First-principles data

Q: What does LAK give for Ti6Sn2Pt (space group P-62m) (remark: doubtful: it includes the strain energy of another functional's geometry)?
A: The formation energy is -0.41 eV per atom.

Task: estimate the r2SCAN+SOC result for PdBaP (space group P-6m2) (remark: doubtful: it includes the strain energy of another functional's geometry).
Answer: formation energy -1.08 eV per atom

Q: What does MS2 give for Al$_2$GaIn$_3$As$_2$Sb$_4$ (space group P1) (remark: doubtful: it includes the strain energy of another functional's geometry)?
A: The formation energy is -0.20 eV per atom.

Task: estimate the HSE06 result for Au3In4Bi3 (space group P3m1) (remark: doubtful: it includes the strain energy of another functional's geometry).
Answer: formation energy -0.04 eV per atom

Q: What does r2SCAN+D3(BJ) give for GdSI (space group Pmmn) (remark: doubtful: it includes the strain energy of another functional's geometry)?
A: The formation energy is -2.19 eV per atom.

Task: estimate the GGA-PBEsol result for Tc$_2$NaKCl$_{12}$ (space group R-3m).
Answer: formation energy -0.92 eV per atom

Q: What does GGA-PBEsol give for Au$_8$Co (space group I4/mmm) (remark: not the ground state; doubtful)?
A: The formation energy is 0.11 eV per atom.

Task: estimate the WC result for GaIn$_2$Rh$_2$La$_3$ (space group Amm2) (remark: doubtful: it includes the strain energy of another functional's geometry).
Answer: formation energy -0.64 eV per atom

Task: estimate the r2SCAN+SOC result for Hg$_{19}$Cs$_5$ (space group I4/m) (remark: doubtful: it includes the strain energy of another functional's geometry).
Answer: formation energy -0.27 eV per atom

Task: estimate the MACE-MPA-0 (machine-learned potential) result for Ga$_2$Au$_2$HfLa (space group P-6m2).
Answer: formation energy -0.66 eV per atom

Q: What does r2SCAN+rVV10 give for a 2D sheet of Re$_2$NiO$_8$ (space group P-3m1) (1L)?
A: The formation energy is -1.59 eV per atom.

Task: estimate the r²SCAN result for K3NaAu2As2 (space group Pm).
Answer: formation energy -0.61 eV per atom

Q: What does HSE06 give for MgSr$_5$ (space group P-62m) (remark: doubtful: it includes the strain energy of another functional's geometry)?
A: The formation energy is 0.05 eV per atom.

Task: estimate the WC result for NiPdSb (space group F-43m) (remark: doubtful: it includes the strain energy of another functional's geometry).
Answer: formation energy -0.14 eV per atom

Task: estimate the GGA-PBEsol result for In$_5$NAs$_3$Sb (space group Cm).
Answer: formation energy -0.04 eV per atom

Task: estimate the GGA-PBEsol result for AlCuCr (space group P4/nmm).
Answer: formation energy -0.17 eV per atom

Task: estimate the MACE-MPA-0 (machine-learned potential) result for V2CoNi2Si4 (space group I4mm).
Answer: formation energy -0.19 eV per atom

Q: What does WC give for HgCdBeTe$_3$ (space group Cm) (remark: doubtful: it includes the strain energy of another functional's geometry)?
A: The formation energy is -0.27 eV per atom.

Q: What does HSE06 give for BiIn$_3$Cu$_4$ (space group Pmm2)?
A: The formation energy is 0.02 eV per atom.

Task: estimate the HSE06 result for low-temperature orthorhombic NaCN (space group Pmmn).
Answer: formation energy -0.21 eV per atom
When NaCN (Fm-3m) is measured, the formation enthalpy is -87.5 kJ/mol (298 K).

Q: What does WC give for Sn$_4$Ag (space group Ccce) (remark: doubtful: it includes the strain energy of another functional's geometry)?
A: The formation energy is -0.01 eV per atom.

Task: estimate the r²SCAN result for PbSbO$_2$I (space group P2$_1$/m).
Answer: formation energy -1.26 eV per atom

Task: estimate the GGA-PBEsol result for Hf$_2$Ag$_4$S$_4$TeSe (space group Cm).
Answer: formation energy -0.69 eV per atom

Task: estimate the rMS-RPBEl result for Hg$_4$BeSe$_5$ (space group I-4).
Answer: formation energy -0.26 eV per atom